First-principles data

formula, system, method, remark, log_10 K (25 °C)
the aqueous equilibrium [TaO(OH)3(H2O)2] + C3H6O3 ⇌ [Ta(C3H4O3)(OH)3(H2O)] + 2 H2O, "ligand, in any protonation state: L-lactate", r²SCAN-D4/SMD//B3LYP-D4 with 12 explicit outer waters, "not checked against measurements, and ωB97M-V/SMD's mean absolute error on binding constants is 1.8 log units", 8.5
aqueous-phase complexation reaction Ti(OH)4(H2O)2 + C6H8O7 ⇌ Ti(C6H5O7)(OH)(H2O)2 + 3 H2O, "ligand, in any protonation state: citrate", ωB97M-V/C-PCM//B3LYP-D4 with no outer waters, "not checked against measurements, and ωB97M-V/SMD's mean absolute error on binding constants is 8.1 log units", 12.5
aqueous-phase ligand exchange between [TaO(OH)3(H2O)2] and C3H7NO2 yielding [Ta(C3H7NO2)(OH)5] + H2O, "ligand, in any protonation state: β-alaninate", ωB97M-V/C-PCM//B3LYP-D4 with no outer waters, "not checked against measurements, and ωB97M-V/SMD's mean absolute error on binding constants is 8.1 log units", 9.1
the aqueous equilibrium [AsO2(OH)2]⁻ + C2H4O2 ⇌ [AsO2(C2H3O2)(OH)]⁻ + H2O, "ligand, in any protonation state: acetate", LC-ωPBE-D3(BJ)/SMD//B3LYP-D4 with no outer waters, "not checked against measurements, and ωB97M-V/SMD's mean absolute error on binding constants is 8.1 log units", -4.3